KCdAs (space group P4/nmm)
functional: HSE06
calculated band gap: 0.88 eV

LiOsO3 (space group Pnma)
functional: r2SCAN
formation energy: -1.50 eV per atom

Rb2NaFe2S4 (space group C2/m)
functional: r2SCAN
density: 3.05 g/cm³
cohesive energy: 3.72 eV/atom

Na2Cd2Si2O7 (space group C2)
functional: r2SCAN
volume: 14.2 Å³ per atom